Calculated properties

α-cristobalite SiO2(101) with 4.9 single silanols per nm², etch step (*O)3Si(OCH3) + HF(g) + H2O(g) → (*O)2SiF(OCH3) + *OH + H2O(g) (HF breaking the Si-O back bond, with H2O as the proton's relay), 1.63 nm² cell by rev-vdW-DF2//r²SCAN+rVV10 (remark: r2SCAN+rVV10 missed its lab check on barriers) => reaction barrier measured from the adsorbed initial state 1.10 eV, relative TS energy (separated reactants = 0) -0.23 eV